the 6-cation-layer free-standing (0001) slab of hexagonal wurtzite GaN (P63mc) (2 H⁺ on the negative surface balanced by as many NH₂⁻ on the positive surface, adsorbed in a 35 Å² (2×2) cell) was studied in r2SCAN+rVV10 (remark: not checked against measurements; includes the effect of the field from its faces' net charge), where its excess stress per face along the cell's 6.37 Å edge (positive if tensile) equals -2.36 N/m, its excess stress per face perpendicular to the cell's 6.37 Å edge (positive if tensile) equals -1.71 N/m and its magnitude of the shear excess stress per face along the cell's 6.37 Å edge equals 0.51 N/m.